Compound; Symmetry; Functional; Bulk modulus [GPa]
SnIn₃AgAu; Pmm2; HSE06; 59